Simulation summary

SiAs2Se4 in Pccm, #49
functional: r2SCAN
photon-energy span of the optically clear window above the lowest-lying plasmon mode: 0.00 eV
spectral width of the hyperbolic region: 1.56 eV
chroma: 7
lightness L*: 81
red–green coordinate a*: -2
b*: 7

Ba3Lu4O9 in R3, #146, temperature: 300, mass of: Ba, mass: 35.0
functional: Boltzmann equation in PET-MAD, on a structure that the potential relaxed and DFT didn't, with Ba's mass set to 35
mean phonon thermal conductivity at 300 K from ML-potential Boltzmann transport with mass substitution on one element: 1.68 W/mK
average isotopically pure lattice thermal conductivity at 300 K (BTE, machine-learning potential, atomic mass of one element changed): 1.68 W/mK
mean relative phonon linewidth at 300 K (BTE, machine-learning potential, one element's mass changed): 5.41 %
wave-like tunneling fraction of κ_L at 300 K from the Boltzmann transport equation with a machine learning potential and one element's atomic mass altered: 36.19 %
MLP-BTE ratio of four-phonon to total scattering for heat-conducting modes at T = 300 K, with the mass of one atomic species altered: 11.0 %
κ-weighted median phonon MFP at 300 K with mass substitution on one element (Boltzmann transport, ML force field): 5.8 nm

CsAg3Hg2SnAs4Te2Se10 in P1
functional: Boltzmann equation in r²SCAN+rVV10
mean relative phonon linewidth at 300 K (BTE, r2SCAN): 8.20 %

InPo in Pm-3m, #221
functional: r²SCAN+rVV10
magnetization M: 0.00 μB/atom

In2B3Se3 in P-1, (010) surface
functional: r2SCAN
ionization potential (IP): 5.20 eV

MgBe2S3 in R3m
functional: G₀W₀@r²SCAN
calculated direct bandgap E_g,dir (G0W0 with SOC): 5.11 eV
calculated E_g,dir − E_g (G0W0+SOC): 0.66 eV

NaSn2As2 in R-3m, #166
functional: r2SCAN
spin polarization P of the electric current (P < 0 for minority spin): 0.00 %
smallest principal plasma frequency: 1.94 eV
highest Drude plasma frequency along any direction: 2.98 eV
resistivity–MFP product: 34.7 10⁻¹⁶ Ω m²
minimum ρλ over the transport axes: 29.2 10⁻¹⁶ Ω m²
product of bulk resistivity and mean free path along the least favourable axis: 55.7 10⁻¹⁶ Ω m²

Ba2NdFeO6 in Fm-3m, #225
functional: r²SCAN+U
elastic shear modulus: 69 GPa
tensile modulus: 178 GPa